Q: What does MACE-MPA-0 (machine-learned potential) give for Ag₂Ru₅ (space group I4/mmm)?
A: The E_f is 0.23 eV atom⁻¹.